| compound | symmetry | functional | bulk modulus B_0 [GPa] |
|---|---|---|---|
| Cu4CaBaSi4N2 | Cmmm | PET-OMAD-S (machine-learned potential) | 102 |
| CdCa2Te2S | Immm | BEEF-vdW | 40 |